Q: What does vdW-DF2 give for tBuOH adsorbed on bare TiN(100) (coverage 0.86 per nm², intact)?
A: The closest bonding distance of adsorbate O to surface Ti is 2.34 Å.